optB88-vdW gives the (112̄0) face of Al₂BaPt (R3m) (t_film = 6.5 Å) (remark: doubtful: it includes the strain energy of another functional's geometry) a surface formation energy of 0.89 J/m^2.
DFT-r2SCAN gives the (100) face of InSeTl (C2/m) (t_film = 5.4 Å) a surface formation energy of 0.17 J/m^2.
SevenNet-0 (machine-learned potential) gives the (100) face of BaMgO₅Y₂ (Immm) (t_film = 5.6 Å) a surface formation energy of 1.23 J/m^2.
r²SCAN+SOC gives the (101̄1) face of CuIn₄Pd₂ (R3̄m) (t_film = 10.9 Å) (remark: doubtful: it includes the strain energy of another functional's geometry) a surface formation energy of 0.75 J/m^2.
DFT-HSE06 gives the (010) face of Cu₂SSe₃SiZn (Cm) (t_film = 7.7 Å) a surface formation energy of 0.45 J/m^2.
HSE12s predicts that the (101) face of Co₅Hf₄Y (P4/mmm) (t_film = 9.2 Å) (remark: doubtful: it includes the strain energy of another functional's geometry) has a surface formation energy of 2.39 J/m^2.
BEEF-vdW predicts that the (111) face of OSn₂Ti₆ (Fm3̄m) (t_film = 4.8 Å) (remark: doubtful: it includes the strain energy of another functional's geometry) has a surface formation energy of 1.66 J/m^2.
PET-OMat-S (machine-learned potential) gives the (110) surface of TiTaMn (I4mm) (10.7 Å film) a surface formation energy of 2.21 J/m^2.